Formula & System & Method & Remark & ⁷¹Ga quadrupolar coupling constant C_Q [MHz] \\
\hline
low-density a-InGaZnO$_4$ model with ρ = 5.53 g·cm⁻³ & Ga atom (bonded to 5 O; 3.72 Å from the defect) at an O vacancy (charge 0; the missing O was bonded to 1 In and 2 Ga; nearest metals Ga at 1.6 Å, In at 1.7 Å, Ga at 2.5 Å, Zn at 3.0 Å and Ga at 3.5 Å) & LAK on r2SCAN geometries & such values missed their lab check; a learned potential made the glass & -19.0 \\